Simulation summary

| Formula | Space group | Case | Functional | Workfunction [eV] |
|---|---|---|---|---|
| Mg3Co(10-10) | P63cm | - | DFT (r2SCAN) | 3.70 |
| TaOsB(110) | Pnma | - | DFT (r2SCAN) | 4.44 |
| Er3WN3(110) | P4/nmm | - | DFT (r2SCAN) | 2.96 |
| MgHfPt5 | P4/mmm | (001) surface | DFT (r2SCAN) | 3.22 |
| Al3NbN4(10-10) | P63/mmc | - | DFT (r2SCAN) | 3.11 |
| LiSn4S8(110) | F-43m | - | DFT (r2SCAN) | 6.35 |
| LaY2S4 | R-3m | (0001) surface | r2SCAN+rVV10 | 5.54 |
| TiFe4Co4(211) | I4/mmm | - | DFT (r2SCAN) | 4.23 |
| Ni3Ga2Al2(001) | I4/mmm | nonmagnetic calculation | DFT (r2SCAN) | 4.10 |
| Pr3Sm2Ge3(11-22) | P63/mcm | - | DFT-PBEsol | 3.25 |
| Ti2NbN4 | Cmmm | (110) surface | DFT-PBEsol | 1.92 |
| W4BeB4 | Cmcm | (111) surface | DFT-PBEsol | 4.83 |
| Sc5MgCu4(120) | P4/m | - | DFT (r2SCAN) | 3.32 |
| ScRe3Al8(10-11) | P6/mmm | - | DFT (r2SCAN) | 3.74 |
| AcSi2(113) | P42/mmc | - | r2SCAN+rVV10 | 3.39 |
| Mn5GaN2(010) | Cmmm | - | DFT (r2SCAN) | 3.78 |
| LuPtP(0001) | P-6m2 | - | DFT (r2SCAN) | 2.50 |
| Zr30In5BBi18(10-10) | P-31m | - | DFT (r2SCAN) | 4.03 |
| TiTa2N3 | P63/mmc | (10-10) surface | DFT (r2SCAN) | 3.84 |
| NiRh3Pt2(100) | P4/mmm | - | DFT (r2SCAN) | 4.83 |
| Rb7Ce4GdS12(131) | P2/m | - | DFT (r2SCAN) | 3.58 |
| Sc2InGa2(210) | P4/mbm | - | DFT (r2SCAN) | 4.34 |
| NbWB(130) | Cmcm | - | DFT (r2SCAN) | 4.10 |
| zinc-blende indium monobismuthide(110) | - | - | r2SCAN+rVV10 | 4.26 |
| Ba2MoO4(001) | I4/mmm | - | r2SCAN+rVV10 | 1.58 |
| Ni10Al7Bi(001) | I4/mmm | nonmagnetic calculation | DFT (r2SCAN) | 4.29 |
| neodymium tritelluride (NdTe3) | P21/m | (001) surface | r2SCAN+D4 | 5.68 |
| Fe2Co | P-3m1 | (10-11) surface | DFT (r2SCAN) | 4.13 |
| NbGaGe(110) | Fdd2 | - | DFT (r2SCAN) | 4.42 |
| TiNbIr2B5(01-14) | P-3m1 | - | DFT (r2SCAN) | 4.67 |
| MoAs2S(001) | P-1 | - | DFT (r2SCAN) | 4.63 |
| Y2RuIr | P4/mmm | (211) surface | DFT (r2SCAN) | 3.09 |